{"formula": "PbS", "sg": "P2₁3, cubic", "xc": "r2SCAN+rVV10", "magnetic moment [Bohr magnetons per atom]": 0.00}
{"formula": "KNiIO₆", "sg": "P312, trigonal", "xc": "HSE06", "computed minimum direct band gap [eV]": 3.29}
{"formula": "Ba₅OTe₄", "sg": "P4/nmm, tetragonal", "xc": "r²SCAN", "crystallographic density D_x [g/cm3]": 5.09, "formation energy with respect to competing phases [meV atom⁻¹]": 6, "E_coh [eV per atom]": 4.47}
{"formula": "Cs2CoO3", "sg": "Cmcm", "xc": "r²SCAN", "crystallographic density D_x [g/cm3]": 4.62, "formation energy with respect to competing phases [meV atom⁻¹]": 19, "E_coh [eV per atom]": 3.89}